First-principles data

formula, symmetry, theory, formation energy [eV/atom]
RbZnSbCl6, P312, r2SCAN, -1.40
Sr2AlBiO6, I4/m, PBEsol, -2.37